Task: estimate the optB88-vdW result for hexagonal Li3Sb (+3.6% biaxial strain in the (0001) plane, other dimensions held).
Answer: E(ε) − E(0) 12.57 meV/atom and mean in-plane stress (negative in compression) 2.571 GPa

Task: estimate the GFN1-xTB (tight binding) result for CoPtNi6Si8 [Pm] (-2% biaxial strain in the (001) plane) (remark: doubtful: it relaxed to a cell whose proportions differ from the given one's by over 8%).
Answer: E(ε) − E(0) 2.771 meV/atom and mean in-plane stress (negative in compression) -2.113 GPa

Q: What does PET-OMat-S (machine-learned potential) give for CdSe [P42/mnm] (+3% biaxial strain in the (100) plane)?
A: The E(ε) − E(0) is 8.713 meV/atom and the mean in-plane stress (negative in compression) is 1.555 GPa.

Q: What does vdW-DF2 give for Ga6AlBN4As4 [P1] (+3% biaxial strain in the (001) plane, other dimensions held) (remark: doubtful: this method may have relaxed the cell to another structure than the given one)?
A: The E(ε) − E(0) is 16.03 meV/atom and the mean in-plane stress (negative in compression) is 4.399 GPa.

Q: What does DFT (r2SCAN) give for CdZn2SeTe2 [P3m1] (+1.5% uniaxial strain along [11-20], other dimensions held)?
A: The E(ε) − E(0) is 1.259 meV/atom and the applied uniaxial stress (σ > 0 for tension) is 1.103 GPa.

Task: estimate the MACE-MPA-0 (machine-learned potential) result for Cr2TaMoC4 [Pmm2] (+1.5% uniaxial strain along [010]).
Answer: E(ε) − E(0) 3.329 meV/atom and applied uniaxial stress (σ > 0 for tension) 7.351 GPa

Q: What does DFT (PBEsol) give for ZrSeS [P-4m2] (+1% uniaxial strain along [100])?
A: The E(ε) − E(0) is 0.477 meV/atom and the applied uniaxial stress (σ > 0 for tension) is 0.641 GPa.

Task: estimate the MEAM (force field) result for Mn7Ni [Pmmm] (+3% biaxial strain in the (001) plane).
Answer: E(ε) − E(0) 7.065 meV/atom and mean in-plane stress (negative in compression) 2.730 GPa

Task: estimate the PET-OMAD-S (machine-learned potential) result for MgSiO3 post-perovskite (-1% biaxial strain in the (001) plane).
Answer: E(ε) − E(0) 2.596 meV/atom and mean in-plane stress (negative in compression) -5.216 GPa

Task: estimate the DFT (LDA) result for Sc2Ni9Ga [P4/mmm] (-1.2% biaxial strain in the (001) plane) (remark: doubtful).
Answer: E(ε) − E(0) 2.153 meV/atom and mean in-plane stress (negative in compression) -2.603 GPa

Task: estimate the PET-OMat-S (machine-learned potential) result for Cr3Al2B2 [Cmmm] (+2% biaxial strain in the (001) plane, other dimensions held) (remark: not the ground state).
Answer: E(ε) − E(0) 11.13 meV/atom and mean in-plane stress (negative in compression) 7.891 GPa

Q: What does hybrid DFT (HSE06) give for Ga2S2Te [I41md] (-0.5% uniaxial strain along [100]) (remark: doubtful: the cell may not be fully relaxed)?
A: The E(ε) − E(0) is 0.169 meV/atom and the applied uniaxial stress (σ > 0 for tension) is -0.345 GPa.

Q: What does SevenNet-0 (machine-learned potential) give for Pb5Mg2Se2Te5 [R3m] (+1.5% biaxial strain in the (0001) plane, other dimensions held)?
A: The E(ε) − E(0) is 3.697 meV/atom and the mean in-plane stress (negative in compression) is 1.229 GPa.

Q: What does rVV10 give for C3H3BrN2O3 [P21/m] (+1% biaxial strain in the (001) plane)?
A: The E(ε) − E(0) is 0.156 meV/atom and the mean in-plane stress (negative in compression) is 0.193 GPa.

Q: What does MACE-MPA-0 (machine-learned potential) give for Fe2PdNi5 [Pbam] (+1% biaxial strain in the (001) plane, other dimensions held)?
A: The E(ε) − E(0) is 3.121 meV/atom and the mean in-plane stress (negative in compression) is 4.115 GPa.

Q: What does MACE-MPA-0 (machine-learned potential) give for Ga2B2P3Sb [R3m] (+1.5% biaxial strain in the (0001) plane)?
A: The E(ε) − E(0) is 5.145 meV/atom and the mean in-plane stress (negative in compression) is 3.026 GPa.